1. LaY4Se5 (space group R-3m): HSE06 (remark: doubtful: it includes the strain energy of another functional's geometry) E_f -2.03 eV per atom
2. AgNi4Nb (space group F-43m, #216): PET-OMat-S (machine-learned potential) E_f -0.14 eV per atom
3. ZnBa2 (space group I4/mcm, #140): HSE06 (remark: doubtful: it includes the strain energy of another functional's geometry) E_f -0.06 eV per atom
4. RhCuSrSb2 (space group P4/nmm, #129): PBEsol E_f -0.60 eV per atom
5. ordered CsO4I0.5Br0.5 (space group I-4m2, #119): MACE-MPA-0 (machine-learned potential) E_f -0.77 eV per atom
6. ReSrF6 (space group Fm-3m, #225): r2SCAN+rVV10 (remark: doubtful: it includes the strain energy of another functional's geometry) E_f -3.04 eV per atom
7. Bi2CdBa2 (space group Cmc21, #36): r2SCAN+rVV10 E_f -0.95 eV per atom
8. InAg3Mg2 (space group Cmmm, #65): HSE06 (remark: doubtful: it includes the strain energy of another functional's geometry) E_f -0.19 eV per atom
9. Na5AuBr4 (space group C2/m): HSE06 E_f -1.40 eV per atom
10. Co4Ta3Ge2Si2 (space group Immm, #71): r2SCAN+rVV10 (remark: doubtful: it includes the strain energy of another functional's geometry) E_f -0.44 eV per atom
11. Hf5C4N (space group C2/m, #12): HSE06 (remark: doubtful: it includes the strain energy of another functional's geometry) E_f -1.26 eV per atom
12. AuCuB2S4 (space group P1, #1): r²SCAN E_f -0.28 eV per atom
13. ordered Hf0.75Ti0.25Se2 (space group R-3m, #166): MACE-MPA-0 (machine-learned potential) (remark: doubtful: it includes the strain energy of another functional's geometry) E_f -1.28 eV per atom
14. Pt3Yb (space group Pm-3m, #221): HSE06 (remark: doubtful: it includes the strain energy of another functional's geometry) E_f -0.65 eV per atom
15. ZnZr5 (space group P4/mmm, #123): r2SCAN+rVV10+SOC (remark: doubtful: it includes the strain energy of another functional's geometry) E_f -0.08 eV per atom
16. Ti2Ga3 (space group P4/m): BEEF-vdW (remark: doubtful: it includes the strain energy of another functional's geometry) E_f -0.43 eV per atom
17. IrSr (space group Pnma, #62): BEEF-vdW E_f -0.29 eV per atom
18. Hf8NbC6 (space group C2/m): r²SCAN (remark: doubtful: it includes the strain energy of another functional's geometry) E_f -0.93 eV per atom
19. Ni2PtTe3SeS2 (space group P1, #1): r2SCAN+rVV10 E_f -0.33 eV per atom
20. NbCoAl (space group Pnma): PET-OMat-S (machine-learned potential) E_f -0.35 eV per atom
21. TiNaCs2Cl6 (space group Fm-3m, #225): r²SCAN (remark: doubtful: the run may have ended in a false, metastable or unconverged electronic or spin state) E_f -2.16 eV per atom
22. In4Pt3Pd (space group Im-3m, #229): HSE06 E_f -0.61 eV per atom
23. Al6Pd5 (space group C2/m, #12): HSE06 (remark: doubtful: it includes the strain energy of another functional's geometry) E_f -0.97 eV per atom
24. CaMgTe2Mo2O12 (space group P-4, #81): rev-vdW-DF2 E_f -2.12 eV per atom
25. Ga5Ti2 (space group P4/mbm, #127): PBEsol+D3(BJ)+SOC (remark: doubtful: it includes the strain energy of another functional's geometry) E_f -0.45 eV per atom
26. Mg2Si (space group Pnma): PBEsol E_f -0.12 eV per atom; vs observed: Mg2Si (cubic, Fm-3m): formation enthalpy = -63.59 kJ/mol
27. Al2PdLa2 (space group C2/m, #12): PBEsol E_f -0.58 eV per atom
28. Cu4IrTa (space group F-43m, #216): LAK (remark: doubtful: it includes the strain energy of another functional's geometry) E_f -0.13 eV per atom
29. Ir2Rh (space group I4/mmm): MACE-MPA-0 (machine-learned potential) E_f -0.02 eV per atom
30. TaMo2C (space group P63/mmc): r²SCAN E_f -0.05 eV per atom
31. FeNiCu2 (space group P4mm): r²SCAN E_f 0.03 eV per atom
32. RhIrW2 (space group P4/mmm, #123): HSE06 (remark: doubtful: it includes the strain energy of another functional's geometry) E_f -0.27 eV per atom